| formula | space group | system | functional | result |
|---|---|---|---|---|
| wurtzite-derived Zn₃MoN₄ | - | - | HSE06 | calculated lowest direct bandgap 3.556 eV |
| Be3ZnTe4 | P-43m | - | PET-OMAD-S (machine-learned potential) | lowest zone-center optical phonon frequency (negative if imaginary) 77.85 cm⁻¹ |
| AsN | C2/m | - | SCAN+rVV10 | calculated E_g 1.75 eV |
| LiSnBr3 | P21/m | +2.25% shear strain between [100] and [010] | PBEsol | energy relative to the unstrained structure 0.085 meV/atom; shearing stress (τ) 0.040 GPa |